Computed values

*H2O2 → *OOH + *H on PF3*-precovered Ir(111), 2.9 PF3* nm⁻², supercell area of 1.03 nm² by optB88-vdW//rev-vdW-DF2 (remark: the same calculation in rev-vdW-DF2 missed its lab check on clean surfaces' barriers; a reactant or product has no intact minimum; further bonds break past the saddle) -> activation energy from the adsorbed reactant 0.67 eV, change in transition-state energy from the clean surface, with both energies relative to the gas 0.03 eV
the reaction Ti(N(CH3)2)2Cl2* → Ti(N(CH3)2)2Cl* + Cl* on Si-terminated C54-TiSi2(111) precovered with 5.1 I per nm², 1.36 nm² cell by RPBE//rev-vdW-DF2 (remark: the barrier may be too high, as the path starts above the reactants' lowest state; the layer rearranges into a higher form than its reference, and a lower one may exist; the reactant is unbound in this method, so this means little) -> activation energy from the adsorbed reactant 0.74 eV